The reaction Co(CO)3(NO) → O* + C3CoNO3* on bare TiN(100) slab (1.16 nm² cell) was studied in RPBE//r2SCAN+rVV10 (remark: not checked against measurements; its electronic state is in doubt; other bonds change too), where its reaction energy with the products still adsorbed and the surface annealed, referenced to the separated reactants equals -1.20 eV.
The reaction Co(C5H5)(CO)* + H2 → Co(C5H5)(CO)(H2) (which leaves the surface, with the co-reactant's H-H bond parted) on amorphous Si3N4 with 4.3 NH2 and 4.3 NH per nm², carrying the product of CoCp(CO)2 → Co(C5H5)(CO)* + CO (1.16 nm² cell) was studied in optB88-vdW//r2SCAN+rVV10 (remark: not checked against measurements; a structure isn't fully relaxed; its edge-sharing tetrahedra may be unusually reactive; one patch of a glass that a learned potential made; the precursor's own reaction is doubtful; the slab has a lower form), where its final-state energy with products adsorbed, relative to reactants at infinite separation equals -0.09 eV, its overall reaction energy, separated reactants to separated products equals 0.54 eV and its desorption energy of the gaseous by-product equals 0.63 eV.
Within optB88-vdW//r2SCAN+rVV10, the reaction HfCl4 → HfCl3* + Cl* at a full inhibitor layer of butyltrihydroxysilane (bound by Si(nBu)(OH)3 + OH* → SiC4H11O3* + H2O; 4.2 per nm²) on a-HfO2 with a surface OH coverage of 6.7 per nm² (1.19 nm² cell) (remark: not checked against measurements; one patch of a glass that a learned potential made; the reference layer relaxed to a lower form) is found to have a final-state energy with products adsorbed, relative to reactants at infinite separation of 0.03 eV.
Within ωB97M-V//r2SCAN+rVV10, the reaction O-H* + Cu(dmap)2 → O-Cu(dmap)* + Hdmap (Cu(dmap)2 = bis(1-dimethylamino-2-propoxo)copper) on methyl-functionalized amorphous SiO2 (model of SiOCH) with 2.8 Si-CH3/nm² and 1.4 OH/nm² (1.45 nm² cell) (remark: not checked against measurements; one patch of a glass that a learned potential made; the slab may have a lower form) is found to have a final-state energy with products adsorbed, relative to reactants at infinite separation of -1.31 eV, an overall reaction energy, separated reactants to separated products of -0.08 eV and a desorption energy of the gaseous by-product of 1.23 eV.
Within r2SCAN+rVV10, the reaction MoCl5 → MoCl4* + Cl* at a full inhibitor layer of aniline (bound by aniline + OH* → C6H6N* + H2O; 3.8 per nm²), less one molecule per cell, on disordered RuO2 layer on Ru(0001), with 3.8 OH per nm² (a model of ruthenium's native oxide) (1.57 nm² cell) (remark: not checked against measurements; one patch of a glass that a learned potential made) is found to have a final-state energy with products adsorbed, relative to reactants at infinite separation of -2.81 eV.
The reaction PH2(tBu) → PH2* + tBu* (opening one of the surface's Si-Ge bonds; PH2(tBu) = (tert-butyl)phosphine) on 2×1 reconstruction of the Si0.5Ge0.5 (100) surface terminated with one hydrogen per dimerized atom (1.22 nm² cell) was studied in HSE06-D3(BJ)//r2SCAN+rVV10 (remark: not checked against measurements; one random arrangement of the alloy), where its reaction energy with the products still adsorbed and the surface annealed, referenced to the separated reactants equals -0.38 eV.
The reaction HfCl4 → HfCl4* (between the inhibitors) at a full inhibitor layer of butylphosphonic acid (bound by BuPO3H2 → PC4H10O3* + H*; 2.8 per nm²) on wurtzite CoO(0001) with 5.7 bridging OH per nm² (a model of cobalt's native oxide) (1.40 nm² cell) was studied in r2SCAN+rVV10 (remark: not checked against measurements), where its final-state energy with products adsorbed, relative to reactants at infinite separation equals -2.17 eV.
Within rev-vdW-DF2//r2SCAN+rVV10, the reaction MoCl5 → MoCl4* + Cl* at a full inhibitor layer of (dimethylamino)trimethylsilane (bound by SiMe3(NMe2) → SiC4H12N* + CH3*; 1.1 per nm²) on clean WC(0001) (W-terminated) (0.88 nm² cell) (remark: not checked against measurements; other bonds change too) is found to have a final-state energy with products adsorbed, relative to reactants at infinite separation of -4.60 eV.
The reaction MoCl5 → MoCl4* + Cl* at a full inhibitor layer of pinacolborane (bound by HBpin → BC6H12O2* + ½ H2; 2.7 per nm²) on bare W(110) (1.48 nm² cell) was studied in r2SCAN+rVV10 (remark: not checked against measurements; the inhibitors move aside, over an unknown barrier), where its final-state energy with products adsorbed, relative to reactants at infinite separation equals -3.81 eV.
The reaction MoO2(acac)* + H2 → (MoO2(acac)·H2)* (with its H-H bond parted) on amorphous MoO3 with 4.1 OH per nm² (a model of molybdenum's native oxide), carrying the product of O-H* + MoO2(acac)2 → O-MoO2(acac)* + Hacac (1.46 nm² cell) was studied in r2SCAN+rVV10 (remark: not checked against measurements; one patch of a glass that a learned potential made; the precursor's own reaction is doubtful), where its final-state energy with products adsorbed, relative to reactants at infinite separation equals -0.44 eV.
The reaction pyridine → C5H4N* + H* (by C-H scission, with the H going to the surface's N) on bare TaN(100) (cubic, distorted) (1.54 nm² cell) was studied in rev-vdW-DF2//r2SCAN+rVV10 (remark: not checked against measurements; a structure isn't fully relaxed; its electronic state is in doubt; the ideal slab's distortion is peculiar to this cell), where its reaction energy with the products still adsorbed and the surface annealed, referenced to the separated reactants equals -1.19 eV.
The reaction Ru(tmm)(CO)3 → C7H5O3Ru* + H* (by C-H scission; Ru(tmm)(CO)3 = tricarbonyl(trimethylenemethane)ruthenium) on bare Ta(110) (1.23 nm² cell) was studied in rev-vdW-DF2//r2SCAN+rVV10 (remark: not checked against measurements), where its final-state energy with products adsorbed, relative to reactants at infinite separation equals -7.60 eV.